At the DFT (r2SCAN) level, tetragonal (P42/nmc) Hf0.5Zr0.5O2 with Al on 6.25% of the cation sites and Ta on 6.25% of the cation sites (clamped to the polar phase's (001) plane at 0% biaxial strain, in its own lowest orientation, one quasi-random Hf14Zr14Al2Ta2O64 cell) (remark: the same calculation in r2SCAN+rVV10 missed its lab check; the tetragonal cell is distorted, and is tetragonal only on average) shows a tr(ε^S)/3 (static, relative) of 33.0, a static permittivity normal to the film at fixed strain, with its fourfold axis in the film's plane of 40.2, a minimum principal value of the static relative permittivity tensor at fixed strain of 18.3, an intermediate principal static κ at fixed strain of 38.3 and a largest principal static ε_r at constant strain of 42.5.
At the DFT-LDA level, polar o-Hf0.5Zr0.5O2 with 12.5% of the cations replaced by Ti ((111)-oriented film at -2% biaxial strain, single Hf14Zr14Ti4O64 special quasirandom structure) (remark: not checked against measurements) shows a tr(ε^S)/3 (static, relative) of 24.4, a static dielectric constant normal to the film at fixed strain of 26.0, an average high-frequency dielectric constant ε_∞ of 5.64, a clamped static relative permittivity along a (long axis) of 21.6, a strain-clamped static dielectric constant ε_bb of 26.6 and an ε_cc(0) at fixed strain, c being the polar axis of 25.0.
According to DFT (r2SCAN), monoclinic P21/c ZrO2 with 12.5% cation-site Sc doping and 3.12% of O sites vacant for charge compensation (ε_xx = ε_yy = +2% referred to the polar phase's (111) plane, this phase's own lowest-energy orientation, one SQS realization, Zr28Sc4O62) (remark: not checked against measurements) has a tr(ε^S)/3 (static, relative) of 20.9, a strain-clamped static relative permittivity normal to the film, long axis at about 55° and twofold axis at about 55° to the normal, which lies in the obtuse angle of 22.1, an average high-frequency dielectric constant ε_∞ of 4.88, a minimum principal value of the static relative permittivity tensor at fixed strain of 18.0, an intermediate principal static κ at fixed strain of 22.3 and a largest principal static ε_r at constant strain of 22.5.